First-principles data

Formula	Symmetry	Method	Remark	Formation energy [eV per atom]
Ti2Nb2CN	P3m1	MS1	-	-0.8
trigonal SnGeS3	P-31m	rVV10	-	-0.4
trigonal ReWSe4	P-3m1	rev-vdW-DF2	-	-0.3
rhombohedral AgPd2Sn4	R-3m	DFT-HSE06	doubtful: it includes the strain energy of another functional's geometry	-0.4
trigonal YGaI	P-3m1	DFT (LDA)	doubtful: it includes the strain energy of another functional's geometry	-1.3
monoclinic LiBi4Ta3O14	C2/c	OFR2	doubtful: it includes the strain energy of another functional's geometry	-2.2
orthorhombic Ga3AlNP3	Amm2	DFT-PBEsol	-	-0.4
MgGdPd4In2	R-3m	DFT-r2SCAN	-	-0.7